{"compound": "K2Ca4Si8O21", "space_group": "P-1", "method": "DFT-r2SCAN", "net spin moment [μB/atom]": 0.0}
{"compound": "SrCaMgAs₂", "space_group": "#36", "method": "r2SCAN+rVV10", "net spin moment [μB/atom]": 0.0}
{"compound": "Al(SeH)Se", "space_group": "#6", "method": "DFT-r2SCAN", "net spin moment [μB/atom]": 0.0}
{"compound": "Cu2CdGeTe2S2", "space_group": "C2", "method": "DFT-r2SCAN", "net spin moment [μB/atom]": 0.0}
{"compound": "Sn₂Te₃", "space_group": "#166", "method": "vdW-DF3-opt2", "net spin moment [μB/atom]": 0.0}
{"compound": "Na₂MgGeTe₄", "space_group": "#121", "method": "DFT-r2SCAN", "net spin moment [μB/atom]": 0.0}
{"compound": "BaSr₂(PO₄)₂", "space_group": "#166", "method": "DFT-r2SCAN", "net spin moment [μB/atom]": 0.0}
{"compound": "MgRhSb", "space_group": "#216", "method": "DFT-r2SCAN", "net spin moment [μB/atom]": 0.0}
{"compound": "BaDyCuTe₃", "space_group": "#63", "method": "DFT-HSE06", "remark": "4f moments left out", "net spin moment [μB/atom]": 0.0}
{"compound": "CrFe₃", "space_group": "#221", "method": "OFR2", "net spin moment [μB/atom]": 0.6}
{"compound": "NbNiAs", "space_group": "#62", "method": "r2SCAN+rVV10", "net spin moment [μB/atom]": 0.0}
{"compound": "inverse spinel magnesium gallate", "space_group": "#74", "method": "r2SCAN+U", "net spin moment [μB/atom]": 0.0}